Q: What does optB88-vdW give for a Cd-for-Hf substitution (6-fold site) in Hf₃Si₂ (space group P4/mbm) (sublattice concentration 1/18)?
A: The density of states within about 0.4 eV of the Fermi energy is 0.598 states/eV per atom.

Task: estimate the GGA-PBEsol result for neutral antisite Co on the Rh sublattice in CaRhCoP₂ (space group I-4m2) (25-atom supercell).
Answer: density of states within about 0.4 eV of the Fermi energy 0.611 states/eV per atom, spin polarization near EF 7.91 %, net spin magnetization integrated over the cell 3.778 μB and maximum atom-resolved spin moment 0.629 μB

Task: estimate the SCAN+rVV10 result for neutral antisite Ti on the Rh sublattice in TiRhP (space group P31m) (27-atom supercell).
Answer: density of states within about 0.4 eV of the Fermi energy 0.612 states/eV per atom

Task: estimate the r2SCAN+rVV10 result for the neutral Xe interstitial in LaRu (space group P6₃/mmc) (32-atom supercell) (remark: doubtful).
Answer: density of states within about 0.4 eV of the Fermi energy 0.598 states/eV per atom

Q: What does LDA (VWN) give for Rh₅NiAl₆ (space group Immm) (remark: doubtful: the average over energy may be far from the value at the Fermi level itself, and can even change the other way)?
A: The density of states within about 0.4 eV of the Fermi energy is 0.403 states/eV per atom.

Q: What does r2SCAN-L give for a neutral Ru monovacancy in ZrRuAl (space group Cmcm) (36-atom supercell)?
A: The density of states within about 0.4 eV of the Fermi energy is 0.628 states/eV per atom.

Task: estimate the HSEsol result for La₂PoTe (space group P4/mmm).
Answer: density of states within about 0.4 eV of the Fermi energy 0.624 states/eV per atom

Q: What does vdW-DF2 give for Hf2TiV2S10 (space group P-3m1)?
A: The density of states within about 0.4 eV of the Fermi energy is 0.371 states/eV per atom, the spin polarization near EF is 72.60 % and the maximum atom-resolved spin moment is 1.187 μB.

Q: What does r²SCAN give for NbWO₅ (space group C2/c)?
A: The density of states within about 0.4 eV of the Fermi energy is 0.446 states/eV per atom.

Task: estimate the HSE result for Pb substituting for Bi in AmBi (space group R-3m) (1 in 14).
Answer: density of states within about 0.4 eV of the Fermi energy 0.740 states/eV per atom, net spin magnetization integrated over the cell 0.000 μB and maximum atom-resolved spin moment 6.540 μB

Q: What does MVS give for WMoGe₂Si₂ (space group Amm2)?
A: The density of states within about 0.4 eV of the Fermi energy is 0.135 states/eV per atom.

Task: estimate the r2SCAN+D3(BJ)-ATM result for a neutral Pt self-interstitial in Y₃Pt₁₂Ga (space group P4/mmm) (32-atom supercell).
Answer: density of states within about 0.4 eV of the Fermi energy 0.539 states/eV per atom